At the LDA level, Pb substituting for Ir in IrO2 (P42/mnm) (1 in 8) shows a density of states within about 0.4 eV of the Fermi level of 0.466 states/eV per atom.